DFT results

Al10InYN12 in P-1 by PBEsol (remark: doubtful: it includes the strain energy of another functional's geometry) -> mixing energy relative to YAl5N6 and InAl5N6 in the C2/m structure -5.441 meV per atom